Formula & System & Method & Remark & Result \\
\hline
a regular Hf-O bond near the interface of HfO2 on GaAs(110) & 1.8 Å into the amorphous HfO2 from interface 1, the upper (110) face of GaAs against HfO2, total charge 0, reaction: Hf-O + H2 → Hf-H + H-O & r2SCAN + harmonic transition-state theory & one path at one site in one model; the reactants have a lower arrangement; only H's modes are counted; no tunnelling; not checked against measurements & k$_{H}$/k$_{D}$ for the forward reaction at 125 °C 3.1; k$_{H}$/k$_{D}$ for the forward reaction at 400 °C 2.3 \\
a Ge dangling bond (backed by two Si and one Ge) near the interface of SiO2 on relaxed Si0.5Ge0.5(001) & 0.9 Å into the Si0.5Ge0.5 from interface 1, total charge -1, reaction: Ge-H + H in a bond of the channel → bare Ge + H2 & r2SCAN + harmonic transition-state theory & one path at one site in one model; the bonds that change differ from those named; only H's modes are counted; no tunnelling; the same calculation in HSE06 missed its lab check & k$_{H}$/k$_{D}$ for the forward reaction at 125 °C 1.6; k$_{H}$/k$_{D}$ for the forward reaction at 400 °C 1.4; reverse H/D kinetic isotope effect at 125 °C 2.1; reverse H/D kinetic isotope effect at 400 °C 1.9 \\